DFT results

When C_Ga near the Si3N4/GaN polar-face interfaces (5.7 Å into the GaN from interface 1, the Ga face, (0001), of GaN against Si3N4) is calculated with hybrid DFT (HSE06) (remark: one site in one model; this method missed its lab check), the Fermi level position above the GaN VBM where the stable charge state changes between +1 and 0 is 3.21 eV.